Simulation summary

[PET-OMat-S (machine-learned potential)] Co2YP2 (space group I4/mmm, tetragonal): volume = 13.8 Å³ per atom
[MACE-MPA-0 (machine-learned potential)] Nb2HfCaO8 (space group I-4m2, tetragonal): volume = 14.2 Å³ per atom
[DFT (PBEsol)] Cs2HfO3 (space group P21/c): volume = 25.0 Å³ per atom
[DFT (PBEsol)] Ti2FeTe4 (space group C2/m, monoclinic): volume = 21.1 Å³ per atom
[hybrid DFT (HSE06)] VHfO4 (space group C2/m, monoclinic), (001)-plane biaxial strain: +0.8%: volume = 13.0 Å³ per atom
[MACE-MPA-0 (machine-learned potential)] BiIrO4 (space group C2/c, monoclinic): volume = 12.9 Å³ per atom
[hybrid DFT (HSE06)] Al2Ni3Co3Nb4 (space group Pm, monoclinic): volume = 13.0 Å³ per atom
[DFT (PBEsol)] La2PbO4 (space group Cmcm, orthorhombic): volume = 17.5 Å³ per atom
[PET-OMat-S (machine-learned potential)] AlCr8 (space group I4/mmm, tetragonal), uniaxial [001] strain of -0.5%: volume = 11.8 Å³ per atom
[DFT (r2SCAN)] Sr4In2N (space group I41/amd): volume = 30.1 Å³ per atom
[r²SCAN+rVV10] GaZnCd4N2 (space group P-6m2, hexagonal): volume = 16.7 Å³ per atom
[PET-MAD-S 1.6 (machine-learned potential)] HfTi3Se8 (space group C2/m): volume = 22.8 Å³ per atom